DFT results

Calculations on a surface Hf atom (bonded to 6 O, and to N of the adsorbate; 0.9 Å below the adsorbate-free surface's top heavy atom) beside the adsorbed product of the step O-H* + Ta(NtBu)(NEt2)3 → O-Ta(NtBu)(NEt2)2* + HNEt2 on HfO2(001) (monoclinic, hydroxylated, bridging OH at 7.6 nm⁻²) (adsorption density 0.95 nm⁻²) with PBEsol ΔSCF on r2SCAN+rVV10 geometries (remark: its lab check passed, but had no case like this; its calibration, in a metal, may not carry over; the product may have lower forms; less sure for a transition metal in a compound) yield a core-level Hf 4f7/2 binding energy (from the vacuum level of the adsorbate-free surface, calibrated to one measured line) of 20.93 eV.

With PBEsol ΔSCF on r2SCAN+rVV10 geometries, we obtain for a Hf atom (in C13H17HfO; bonded to O and 10 C, and to Cl of the surface) of reacted Hf(MeCp)2Me(OMe) (split into C13H17ClHfO (with Cl from the slab, with no bond to the surface) and CH3 (on Si)) on Cl-covered Si(100)-p(2×1) with all dimers doubly occupied (one Cl per dimer Si) (adsorption density 0.42 nm⁻²) (remark: its lab check passed, but had no case like this; its calibration, in a metal, may not carry over; other products may be lower; less sure for a transition metal in a compound) a core-level Hf 4f7/2 binding energy (from the vacuum level of the adsorbate-free surface, calibrated to one measured line) of 20.73 eV.

Calculations on a Hf atom (bonded to 10 C and 2 Cl, and to O of the surface) of intact adsorbed HfCp2Cl2 on Mo(110) surface with a 1/2 ML (2×1) oxygen overlayer in threefold sites (adsorption density 0.89 nm⁻²) with r2SCAN ΔSCF on r2SCAN+rVV10 geometries (remark: its lab check passed, but had no case like this; its calibration, in a metal, may not carry over; less sure for a transition metal in a compound) yield a core-level Hf 4f7/2 binding energy (from the Fermi level, calibrated to one measured line) of 16.86 eV.

With PBEsol ΔSCF on r2SCAN+rVV10 geometries, we obtain for a Hf atom (bonded to 4 N, and to 2 N of the surface) of intact adsorbed Hf(NMe2)4 on β-Si3N4(10-10) slab terminated by 4.5 NH2 and 4.5 NH per square nanometer of surface (adsorption density 0.76 nm⁻²) (remark: its lab check passed, but had no case like this; its calibration, in a metal, may not carry over; less sure for a transition metal in a compound) a core-level Hf 4f7/2 binding energy (from the vacuum level of the adsorbate-free surface, calibrated to one measured line) of 18.31 eV.

Calculations on a Hf atom (bonded to 4 Cl, and to 2 O of the surface) of intact adsorbed HfCl4 on hydroxylated anatase TiO2(001) surface (4.7 terminal OH/nm²) (adsorption density 0.78 nm⁻²) with r2SCAN ΔSCF on r2SCAN+rVV10 geometries (remark: its lab check passed, but had no case like this; the real surface's full reconstruction is left out; its calibration, in a metal, may not carry over; less sure for a transition metal in a compound) yield a core-level Hf 4f7/2 binding energy (from the vacuum level of the adsorbate-free surface, calibrated to one measured line) of 22.92 eV.

Calculations on a Hf atom (bonded to 4 N, and to 2 O of the surface) of intact adsorbed Hf(NMe2)4 on hydroxylated wurtzite ZnO(0001), with 5.6 bridging OH per nm² (coverage 0.92 per nm²) with r2SCAN ΔSCF on r2SCAN+rVV10 geometries (remark: its lab check passed, but had no case like this; the slab has an unscreened polarization field; the slab's own field lowers the top's lines by roughly 0.2 eV against the substrate's; its calibration, in a metal, may not carry over; a bond of the surface opens; less sure for a transition metal in a compound) yield a core-level Hf 4f7/2 binding energy (from the vacuum level of the adsorbate-free surface, calibrated to one measured line) of 18.55 eV.